First-principles data

lime (calcium oxide), (001) slab, 9.6 Å film by HSE06@PBE => calculated band gap 4.3 eV; vs experiment: bulk CaO (Fm-3m): band gap = 6.9 eV (direct, from optical data)
NaMo$_{3}$S$_{3}$ (P6$_{3}$/m) by WC (remark: doubtful: it includes the strain energy of another functional's geometry) => formation energy -0.8 eV/atom
WMoSe3Te (P3m1), Fe substituting for Mo (next to 6 Se), 1 in 6 by GGA-PBE => calculated gap between filled and empty levels 0.000 eV
ordered Hg$_{0.5}$Zn$_{0.5}$Se$_{0.5}$Te$_{0.5}$ (R3m) by PET-MAD-S 1.6+D3(BJ) (machine-learned potential) => formation energy -0.4 eV/atom
ReCoSi$_{2}$ (001) surface (P2$_{1}$), 9.3 Å film by LDA => work function 4.5 eV
Sc$_{4}$InAl$_{2}$N$_{7}$ (Cm) by GGA-PBE => lattice constant a 13.67 Å, lattice constant b 3.135 Å, lattice constant c 7.710 Å, density 4.856 g/cm³, mean distance to the nearest neighbour 2.160 Å, β of the conventional cell 112.4 °
Si4Ge2CSn (P3m1) by MACE-MPA-0 (machine-learned potential) (remark: doubtful: the cell and its end members may not have kept one structure) => energy of mixing from Si4Ge3Sn and Si4C3Sn in the P3m1 structure 113.8 meV/atom
GaAs (gallium arsenide) (I-4m2), Zn$_\text{Ga}$, under -3% of biaxial strain in the (001) plane, 1 in 16 by GGA-PBEsol => lattice constant a 3.883 Å, lattice constant c 5.864 Å, mean distance from the doped site to its 4 nearest neighbours 2.394 Å, change in volume per atom -0.155 %
CdZn2S2Se (I-4m2), (100) surface, 7.9 Å film by r²SCAN => electron affinity 3.8 eV
NbW$_{2}$MoS$_{8}$ (P3m1), Vac$_\text{S}$[0] (site 5 of 8), 36-atom cell by r²SCAN+D3(BJ) => mean outward shift of the defect site's first shell of neighbours 0.005 Å, largest shift of a host atom 0.104 Å
WGeSi (I4mm) by SevenNet-0 (machine-learned potential) (remark: without LO-TO splitting) => highest zone-center phonon frequency 275 cm-1
In$_{2}$AlAs$_{3}$ (Pm) by PET-OMat-S (machine-learned potential) => volume 27 Å³/atom